DFT results

(100) HfF4, reaction Hf(CH3)3* + F* + CH4(g) → Hf(CH3)4* + HF(g) at a top Hf atom (originally bonded to 6 F), surface unit cell of 1.52 nm² by HSE06-D3(BJ)//r²SCAN+rVV10 (remark: not checked against measurements) => reaction energy of the ligand's uptake 2.91 eV
(101) surface of α-cristobalite SiO2 with 4.9 Q³ silanols per nm², reaction O-SiH2(NEt2)* + OH → O-SiH(NEt2)* + H2O (hydrogen abstraction by a radical; following O-H* + SiH2(NEt2)2 → O-SiH2(NEt2)* + HNEt2; the grafted Si is bonded to one O of the surface), 1.63 nm² surface cell by HSE06-D3(BJ)//r²SCAN+rVV10 => calculated gap of the thin slab with its surface states (before the step) 6.03 eV, highest occupied level of the slab (before the step, relative to vacuum) -6.90 eV, lowest unoccupied level of the slab (before the step, relative to vacuum) -0.88 eV, calculated gap of the thin slab with its surface states (after the step, with any gaseous product gone) 2.90 eV, highest occupied level of the slab (after the step, with any gaseous product gone, relative to vacuum) -5.31 eV, lowest unoccupied level of the slab (after the step, with any gaseous product gone, relative to vacuum) -2.41 eV
interstitial H in a non-crystalline In-Ga-Zn mixed oxide (In:Ga:Zn = 2:1:2 by moles of metal) by r²SCAN (remark: a learned potential made the glass; not checked against measurements; in r2SCAN it would probably ionise first at some sites) => standard deviation over sites of the lowest single-hop barrier (charge -1, H moves among the metals) 0.30 eV
H3O⁺-promoted hydrolysis of the B-F bond of [B(OH)F2-F]⁻ in water, 3 additional explicit water molecules, 1 M etchant, dissociative pathway by LC-ωPBE-D3(BJ)/SMD//B3LYP-D4 (remark: this method missed its lab check) => Gibbs energy of the reactant complex relative to the separated reactants (25 °C) 16.9 kJ/mol, Gibbs energy of the first transition state relative to the separated reactants (B-F breaks and H transfer, 25 °C) 82.6 kJ/mol, Gibbs energy of the intermediate relative to the separated reactants (with the bond broken and nothing in its place, 25 °C) 79.9 kJ/mol, Gibbs energy of the product complex relative to the separated reactants (25 °C) 35.6 kJ/mol
LaBi (Fm-3m), r2SCAN structure by HSE06 + Boltzmann transport with a constant mean free path (remark: the same calculation in r2SCAN missed its lab check; without dispersion, so weakly bound layers or chains may lie too far apart; its Fermi surface is small, so slight doping could change this greatly; the mean Hall coefficient's sign depends on the scattering that is assumed) => ordinary weak-field Hall coefficient at 295 K (negative if electron-like) -38.2 ×10⁻¹⁰ m³/C
Hf–O bond cleavage in Hf(OH)3-OHf(OH)3 (a cluster model of HfO2) by F⁻ in aqueous solution, no further explicit waters, etchant at 1 mol/L, a path on which the metal first binds the new group by r²SCAN-D4/SMD//B3LYP-D4 (remark: this method missed its lab check; the change with temperature is unreliable; the metal has fewer neighbors than in many solids, so may react far more easily than its film; the metal may hold too few waters; with so few waters the separated reactants lie too high, so the etchant seems too reactive; ωB97M-V's barriers on metals are below measured ones; forms with a further bridge, which can be much lower, were left out) => log10 of the Eyring rate per bond in s⁻¹ (80 °C, 1 mol/L of etchant) -1.9
amorphous HfO2 with 6.7 OH/nm², reaction O-H* + HfCpCl3 → O-Hf(C5H5)Cl2* + HCl (HfCpCl3 = trichloro(cyclopentadienyl)hafnium) at a full inhibitor layer of bis(dimethylamino)dimethylsilane (bound by SiMe2(NMe2)2 + H* → SiC4H12N* + C2H7N; 1.7 per nm²), 1.19 nm² surface unit cell by r²SCAN+rVV10 (remark: not checked against measurements; from a constrained structure, not a true saddle; one patch of a glass that a learned potential made) => transition-state energy (relative to the separated reactants) -0.38 eV, activation barrier (from the adsorbed state) 0.18 eV, shift of the transition-state energy by the inhibitor (inhibited less uninhibited surface, each at its best site) 0.83 eV
gas-phase ion-pair formation e⁻ + Ir(OMe)3 → Ir(OMe)2⁻ + OCH3⁺ (rearranged) + e⁻ by PBE0-D3(BJ)//ωB97X-D3(BJ) (remark: not checked against measurements) => thermochemical threshold energy at 0 K 8.40 eV
copper (Cu) (#225), S_Cu–S_Cu defect pair, 4.45 Å pair in a 108-site cell, parent sites 4.37 Å apart, 2 host atoms common to both first shells by r²SCAN => change in the relaxation volume on pairing -0.2 Å³, largest displacement of a host atom 0.05 Å, Bader charge of S -0.75 e, shortest S-Cu distance 2.53 Å, displacement of S off the lattice site 0.04 Å
amorphous TiO2 with 4.1 OH per nm², tricarbonyl(trimethylenemethane)ruthenium adsorbed, 1.46 nm² cell, gas at 10 Pa by transition-state theory on r²SCAN+rVV10 (remark: not checked against measurements; one patch of a glass that a learned potential made) => log10 of the equilibrium fractional coverage by the intact molecule, ignoring reactions (250 °C) -6.0
reaction CN* → C* + N* on Si-terminated PtSi(011) (axes b < a < c) by r²SCAN+rVV10//rev-vdW-DF2 (remark: not checked against measurements; the surface itself rearranges) => reaction energy (each species adsorbed separately) 2.57 eV
loss of Cl⁻ from WCl4Br on gas-phase electron attachment to leave neutral WCl3Br by PBE0-D3(BJ)//ωB97X-D3(BJ) (remark: not checked against measurements) => thermochemical threshold energy at 0 K -0.75 eV
two-atom system of uncharged Li and K in free space, ΔE = E_pair − ΣE_atom, lowest electronic state identified by scalar-relativistic CCSD(T) (remark: not checked against measurements) => interaction energy (0.25 Å apart) 953.5 eV, interaction energy (0.3 Å apart) 657.3 eV, interaction energy (0.35 Å apart) 463.9 eV, interaction energy (0.4 Å apart) 335.0 eV, interaction energy (0.45 Å apart) 248.0 eV, interaction energy (0.5 Å apart) 188.4 eV
amorphous oxide with a metal composition of In:Ga:Zn = 4:1:1, O atom (neighbours In at 2.07 Å (which has 5 O), In at 2.10 Å (5 O), In at 2.12 Å (4 O), In at 2.53 Å (6 O); 2.79 Å from the defect) at an O vacancy holding two H (charge 0; as two H on metals; the missing O was bonded to 4 In; nearest metals In at 2.2 Å, In at 2.2 Å, In at 2.2 Å, In at 2.3 Å and In at 3.7 Å) by r²SCAN (remark: such values missed their lab check; a learned potential made the glass; includes a lasting rearrangement of the glass) => quadrupole coupling C_Q of ¹⁷O 2.72 MHz, field-gradient asymmetry η 0.61
CH3C(CH3)NH/Mo(111) by optB88-vdW//rev-vdW-DF2 (remark: the same calculation in rev-vdW-DF2 missed its lab check on binding energies) => harmonic free energy of adsorption at 10 Pa (200 °C) -0.72 eV, harmonic free energy of adsorption at 10 Pa (300 °C) -0.44 eV, harmonic free energy of adsorption at 10 Pa (400 °C) -0.16 eV
gas-phase MoOF4···Si(NH2)4 reactant complex leading to MoO(NHSi(NH2)3)F3 + HF, singlet; second reactant: a molecular model of an amino group; surface modeled: silicon nitride by ωB97M-V//ωB97X-D3(BJ) (remark: not checked against measurements) => enthalpy at 298 K relative to the separated reactants -99.0 kJ/mol